Q: What does DFT-r2SCAN give for a silver-for-platinum substitution (AgPt) (next to 2 Ge, 4 Pt and 4 Si) in ordered PtGe0.25Si0.75 (space group P2_1/m) (doped with 12.5% silver)?
A: The cell length a is 8.328 Å, the cell parameter along the b axis is 3.632 Å, the lattice parameter c is 8.322 Å, the mean dopant-site bond length (CN = 10) is 2.763 Å and the relative change in volume per atom is 1.641 %.